an extra Ag atom in organosilicate glass (SiCOH) with CH2 as a quarter of its bridges, charge 0, mean over cells' lowest sites by HSE06 on r2SCAN geometries (remark: not checked against measurements; the glass is a bond-switching model) => solution energy relative to a free Ag atom 0.04 eV
amorphous LaAlO3, reaction Al-O + H2 → Al-H + H-O of one molecule with one Al-O bond, at one 1.76 Å bond picked for a low transition state, with the attacked Al bonded to 4 O, and the leaving O to 1 Al and 3 La at angles of 84°, 123° and 131° to the bond, in the product by r2SCAN+rVV10 (remark: a learned potential made the glass; other bonds change too; the attacked bond doesn't fully break) => Bader charge on Al at the site of attack 2.48 e, Bader charge of the leaving oxygen -1.49 e, Bader effective charge of the attacking H atom from the molecule -0.71 e, Bader charge q(H) of the transferred atom 0.63 e
wurtzite AlN, defect pair of a H interstitial defect and C on the N site (H_i–C_N), charge +4, C1 symmetry, local vibrational mode: the highest of 4, mainly a stretch of C-H by HSE06 at r2SCAN's lattice (remark: the structure may be metastable in r2SCAN) => harmonic vibrational frequency 3204 cm⁻¹
bare 4H-polytype SiC(11-20), Cl atom (in BCl2; bonded to B) of reacted BCl3 (split into BCl2 (on C and Si) and Cl (on Si)), adsorbed at a surface density of 0.93 × 10¹⁴ per cm² by r2SCAN ΔSCF on r2SCAN+rVV10 geometries (remark: not checked against measurements; other products may be lower; less sure, as electrons probably drifted into a level that the hole pulls down) => Cl 2p3/2 BE shift (reference: Cl attached to B in BCl3 vapor) -1.23 eV, final-state term of ΔBE(Cl 2p3/2) vs. gas-phase BCl3 (reference Cl bonded to B) -2.06 eV
cubic BAs, defect pair of a B vacancy and Si on the As site (V_B–Si_As), ground-state configuration in each charge state by r2SCAN (remark: not checked against measurements) => Ω_rel at q = 0 -1.9 Å3, formation energy sensitivity to equibiaxial tensile strain in the (001) plane for the defect with charge 0, ∂E_form/∂ε 26 meV/%, strain derivative of the defect formation energy for uniaxial stress along [110] (tensile strain positive), charge state 0, minimum over defect orientations -6 meV/%, highest slope of formation energy vs. tensile strain among defect orientations, uniaxial stress along [110], charge 0 31 meV/%
amorphous SiO2 with 4.1 OH per nm², band of the bend of CH bonded to two C and Ru (the 4th highest in wavenumber of 4 such; 6 modes per cell) at the reacting site before the step O-H* + O-Ru(C5H5)* → (O)2Ru* + CpH (earlier: RuCp2 binds at O-H and loses Cp as CpH), 1.5 nm² cell by PBEsol (remark: not checked against measurements; one small patch, and a learned potential made the glass) => out-of-plane IR intensity per cell 2.7 km/mol
tetragonal (P42/nmc) Hf0.5Zr0.5O2 with La on 3.12% of the cation sites and P on 3.12% of the cation sites, stress-free, one quasi-random Hf15Zr15LaPO64 cell by HSE06 (remark: not checked against measurements; the tetragonal cell is distorted, and is tetragonal only on average) => short lattice constant of the pseudocubic cell 5.090 angstrom, intermediate edge length of the pseudocubic cell 5.093 angstrom, maximum pseudocubic lattice parameter 5.217 angstrom
one Ti adatom on Si(111):F (one F on each surface Si) by r2SCAN+rVV10 (remark: an idealized termination) => shortest distance to an F atom at the transition state of the lowest-barrier hop 2.06 angstrom, zTS − z_top(clean) for the lowest-barrier hop 0.44 angstrom, absolute value of the Hirshfeld-projected spin moment on the adatom, easiest-hop TS 2.40 μB
(-111) face of bare monoclinic ZrO2, ordered monolayer of the sulfonic acid C10H5F17O3S (R-SO3H → RSO3* + H*, R = 1H,1H,2H,2H-perfluorodecyl, H* on a surface anion) by r2SCAN+rVV10 on rev-vdW-DF2 geometries (remark: this kind of calculation missed its lab check) => coverage Γ with the lowest energy per adsorbed molecule (2.25 or 3.38) 2.25 molecules/nm²
an extra Ir atom in amorphous MgAl2O4, charge +2, Fermi level at mid-gap, mean over cells' lowest sites by HSE06 on r2SCAN geometries (remark: not checked against measurements; a learned potential made the glass) => solution energy relative to a free Ir atom -2.24 eV
NH2 adsorbed on bare amorphous HfO2, coverage 0.84 per nm², intact by r2SCAN+rVV10 (remark: not checked against measurements; one small patch, and a learned potential made the glass) => ΔE_ads (negative means binding) -1.80 eV
InAs (F-43m) with F on 3.12% of the As sites (5.6×10²⁰ cm⁻³), periodic array of neutral dopants, at the undoped r2SCAN+rVV10 lattice, site symmetry mm2, no spin-orbit coupling by LAK on r2SCAN geometries (remark: not checked against measurements) => conduction-band velocity normalised to the undoped value, after correction for supercell folding, at the energy to which one electron per dopant would fill the band 0.84, spectral weight retained by the unfolded CB at the energy that one electron per dopant would fill it to 61 %, F character of the CB (at EF for 1 e⁻ per dopant) 0.2 %, contribution of the replaced host atom to the conduction band before doping, at the Fermi level for one electron per dopant 1.2 %